{"formula": "cubic AlSb", "case": "aluminum-site strontium", "xc": "r2SCAN+rVV10", "number of unpaired electrons (q = +1)": 0.0, "number of unpaired electrons (q = 0)": 1, "number of unpaired electrons (q = -1)": 0.0}
{"formula": "rhombohedral perovskite LaAlO3", "case": "interstitial carbon", "xc": "DFT (r2SCAN)", "remark": "the spin is unsure; a lower state may be missing", "number of unpaired electrons (q = -2)": 0.0, "local magnetic moment on the C atom in charge state +3, within its PAW sphere [μB]": 0.34, "local magnetic moment on the C atom in charge state +1, within its PAW sphere [μB]": 0.35, "local magnetic moment on the C atom in charge state 0, within its PAW sphere [μB]": 0.66, "local magnetic moment on the C atom in charge state -1, within its PAW sphere [μB]": 0.34}